Calculated properties

Al,Sc-codoped polar orthorhombic (Pca2_1) HfO2 with Al on 6.25% and Sc on 6.25% of the cation sites and compensating vacancies on 3.12% of the O sites, stress-free, one quasi-random Hf28Al2Sc2O62 cell by r²SCAN (remark: not checked against measurements) → mean optical dielectric constant 4.57
reaction intermediate of CoCl2 + AlH3 → CoHCl + AlH2Cl (ligand exchange, gas phase), quartet, with both the old and the new bonds by ωB97X-D3(BJ) → interatomic distance R(Co-Cl) for the bond cleaved during the reaction 2.30 Å, Co-Cl Mayer bond order (bond broken by the reaction) 0.60, interatomic distance R(Al-H) for the bond cleaved during the reaction 1.73 Å, Al-H Mayer bond order (bond broken by the reaction) 0.47, Co–H distance (bond formed in the reaction) 1.69 Å, MBO of the Co–H bond that forms in the reaction 0.49
bare Ta(110), ordered monolayer of the carboxylic acid C19H38O2 (R-COOH → RCOO* + ½ H2, R = octadecyl), 5.21 molecules per nm², 2 per cell by BEEF-vdW on rev-vdW-DF2 geometries (remark: not checked against measurements) → Φ_bare 5.01 eV
gas-phase dissociation AlCl2(OiPr) → AlCl2 + OiPr by PBE0-D3(BJ)//ωB97X-D3(BJ) (remark: not checked against measurements) → 0 K bond dissociation energy 4.63 eV